Simulation summary

When GaAuCaO4 (R3m, #160) is calculated with r²SCAN, the magnetization M is 0.0 Bohr magnetons per atom.

We ran r²SCAN on GaCoCr2 (P-3m1, #164) and found that its magnetization M is 0.1 Bohr magnetons per atom.

We ran PBEsol+DMFT at 600 K with a fixed double counting, paramagnetic on Co7Sm5BH9 (P4/nmm, #129) (double counting: fixed, bands: pbesol, kelvin: 600) (remark: 4f levels left out; 4f moments left out) and found that its energy gap from paramagnetic DMFT is 0.0 eV, its m*/m_band (DMFT) is 2.62, its electronic specific heat coefficient γ per formula unit from dynamical mean-field theory is 210.4 mJ/(mol K²), its DMFT long-time local moment along one axis in the paramagnetic state, maximum over sites is 1.09 μ_B and its maximum instantaneous local moment along a single axis (DMFT) is 1.70 μ_B.

We ran r²SCAN on TiHfN2 (R-3m, #166) and found that its formation enthalpy is -1.9 eV/atom.

When WAlO4 (Cmmm, #65) (NM calculation) is calculated with r²SCAN, the bulk modulus is 263 GPa.

We ran r2SCAN+DMFT at 600 K with a fixed double counting on NiRh7S12 (P1) (double counting: fixed, bands: r2scan, kelvin: 600) and found that its magnetic-ion PDOS normalized to the total DOS at the poorer DMFT gap edge (0 when the gap is absent or determined by a wide band) is 0.00 %.

When Ca2NiMoO6 (R3) is calculated with r2SCAN+U, the volume per atom is 12 A^3/atom.

When ZrN2O5 (P2, #3) is calculated with r2SCAN+rVV10, the volume per atom is 17 A^3/atom.

We ran r2SCAN+rVV10 on Ru2HfTe6 (Pnnm, #58) and found that its volume per atom is 25 A^3/atom.

When RuTi2Sr2N5 (0 1 0) (Immm, #71) is calculated with r²SCAN, the WF is 3.2 eV.

We ran r²SCAN on the (0001) surface of NbSi2N4 (P63/mmc) and found that its ionization energy is 5.8 eV.

When BaSb2Te4 (1 0 0) (I-42d, #122) is calculated with r²SCAN, the specific surface energy is 0.2 J/m².

We ran PBEsol on Ta5SiC4 (P6_3/mmc, #194) and found that its ρ_calc is 13.62 g/cm^3, its energy above the convex hull of competing phases is 43 meV/atom and its Fermi-level density of states is 0.36 per eV per atom.

We ran r²SCAN on InNaS2 (R-3m, #166) and found that its ε_∞ (r2SCAN) is 5.31.

We ran r²SCAN on WNbGaO6 (Pbcn, #60) and found that its volume per atom is 11 A^3/atom.

We ran r2SCAN+rVV10 on CuLaSiTeS3 (P-1, #2) (NM calculation) and found that its ρ_calc is 4.40 g/cm^3, its atomisation energy per atom is 4.61 eV/atom and its Fermi-level density of states is 0.242 per eV per atom.

When MoMn6O12 (R-3, #148) is calculated with r²SCAN, the maximum local magnetic moment is 3.26 μ_B, the saturation magnetisation μ_0M_s is 0.00 T and the lowest energy among non-FM spin configurations, referenced to FM is -7 meV per magnetic atom.

When Cr2BaTe4 (Pnma, #62) is calculated with r2SCAN+rVV10 (remark: the magnetic order is undecided), the maximum local magnetic moment is 3.21 μ_B, the saturation magnetisation μ_0M_s is 0.34 T, the abs(P(E_F)) is 99 % and the lowest energy among non-FM spin configurations, referenced to FM is 0.0 meV per magnetic atom.

When Hg5Ge8Bi7 (P21/m) (no spin) is calculated with r2SCAN+rVV10, the formation enthalpy is 0.0 eV/atom.

When TaFe2Ca2N5 (P2_1/c, #14) is calculated with r²SCAN, the magnetization M is 0.0 Bohr magnetons per atom.

We ran r²SCAN on RhCu2SrN3 (Cmc2_1, #36) and found that its ρ_calc is 5.85 g/cm^3, its energy above the convex hull of competing phases is 490 meV/atom, its atomisation energy per atom is 4.00 eV/atom and its Fermi-level density of states is 0.15 per eV per atom.

We ran r2SCAN+rVV10 on ScS2 (C2/c, #15) and found that its magnetization M is 0.0 Bohr magnetons per atom.

When Be12Cr2Ta3C10 (P4/mmm, #123) is calculated with r²SCAN, the magnetization M is 0.0 Bohr magnetons per atom.

We ran r²SCAN on RuSnBaO5 (Pbam, #55) and found that its magnetization M is 0.0 Bohr magnetons per atom.